DFT results

With DFT (r2SCAN), we obtain for Li_i at a perfect screw dislocation on the basal plane of hexagonal GaN (space group P63mc) (Burgers vector 1/3⟨11-20⟩, line along ⟨11-20⟩, core structure: shuffle set, in the middle of a six-membered ring, one defect per 12.7 Å of line) a dNN(Li) at the dislocation core, q = +1 of 1.94 Å, a Löwdin charge on Li at the dislocation core in charge state +1 of 0.82 e, a distance of the lowest-energy site from the dislocation core centre, charge state +1 of 3.3 Å and a percentage excess in Voronoi volume, in the pristine core, at its preferred site in charge state +1 of 0.9 %. With DFT (r2SCAN), we obtain for interstitial lithium atom at a pure-edge Lomer dislocation in cubic Ge (space group Fd-3m) (Burgers vector 1/2⟨110⟩, line along ⟨110⟩, glide plane (001), core structure: 5/7 ring, one defect per 16.1 Å of line) (remark: the crystal between the cell's cores is strongly sheared) a distance between lithium and its closest atom in the bulk, charge +1 of 2.54 Å and a Löwdin charge of Li in the bulk, charge state +1 of 0.75 e. With DFT (r2SCAN), we obtain for lithium interstitial at the Ga-core Lomer edge dislocation in cubic AsGa (space group F-43m) (Burgers vector 1/2⟨110⟩, line along ⟨110⟩, glide plane (001), core structure: 5/7 ring, one defect per 16.0 Å of line) (remark: the crystal between the cell's cores is strongly sheared) a dNN(Li) at the dislocation core, q = +1 of 2.75 Å, a Löwdin charge on Li at the dislocation core in charge state +1 of 0.76 e, a distance of the lowest-energy site from the dislocation core centre, charge state +1 of 0.8 Å and a percentage excess in Voronoi volume, in the pristine core, at its preferred site in charge state +1 of 9.4 %. With DFT (r2SCAN), we obtain for lithium interstitial at the Si-core 90-degree Shockley partial in cubic CSi (space group F-43m) (Burgers vector 1/6⟨112⟩, line along ⟨110⟩, glide plane (111), core structure: glide set, with the double-period reconstruction, one defect per 12.3 Å of line) a dNN(Li) at the dislocation core, q = +1 of 2.02 Å, a Löwdin charge on Li at the dislocation core in charge state +1 of 0.78 e, a distance of the lowest-energy site from the dislocation core centre, charge state +1 of 1.0 Å and a percentage excess in Voronoi volume, in the pristine core, at its preferred site in charge state +1 of 5.1 %.